Simulation summary

Compound	System	Functional	Remark	Specific resistance of one spin channel alone (spin up) [fΩ m²]	Specific resistance of one spin channel alone (spin down) [fΩ m²]
fcc Cu Σ5 (210)[001] symmetric tilt grain boundary with Ru segregant	substituting for Cu, 3.5 solute atoms per nm²	LDA + Landauer transport	the same calculation in r2SCAN missed its lab check on pure metals' clean boundaries; what a magnetic solute adds depends strongly on the functional; the functionals differ on the solute's moment; may not be converged; its magnetic state is unsure	1.07	1.07
Co substituting for Al at the Σ3 (111)[1-10] symmetric tilt grain boundary in CsCl-type NiAl	3.52 solute atoms per nm²	r2SCAN + Landauer transport	this method missed its lab check on pure metals' clean boundaries; what a magnetic solute adds depends strongly on the functional; may not be converged	1.85	2.29
fcc Rh Σ5 (310)[001] symmetric tilt grain boundary with Ni segregant	substituting for Rh, 4.38 solute atoms per nm²	r2SCAN + Landauer transport	this method missed its lab check on pure metals' clean boundaries; the functionals differ widely on the added resistance; what a magnetic solute adds depends strongly on the functional; the functionals differ on the solute's moment; may not be converged	1.15	0.997
Co impurity at the hcp Ru (10-11)[1-210] symmetric tilt GB	substituting for Ru, 1.52 solute atoms per nm²	r2SCAN + Landauer transport	this method missed its lab check on pure metals' clean boundaries; the functionals differ widely on the added resistance; what a magnetic solute adds depends strongly on the functional; the functionals differ on the solute's moment; may not be converged	0.752	0.570
θ-CuAl2 symmetric tilt grain boundary (101)[010] with substitutional Co on Al sites	1.08 solute atoms per nm²	r2SCAN + Landauer transport	this method missed its lab check on pure metals' clean boundaries; a lower structure of the clean boundary exists; what a magnetic solute adds depends strongly on the functional; the functionals differ on the solute's moment; may not be converged	1.39	1.54
Σ29 (520)[001] symmetric tilt grain boundary in CsCl-type RuAl	-	PBEsol + Landauer transport	the same calculation in r2SCAN missed its lab check on pure metals' clean boundaries; a lower structure may exist; its magnetic state is unsure	4.27	4.27